Simulation summary

- Bi1 Br3 I3 Sb1, nanosheet: HSEsol (remark: doubtful: it includes the strain energy of another functional's geometry) alloy formation energy referenced to the corresponding BiSbI₆ and BiSbBr₆ sheets 2.788 meV per atom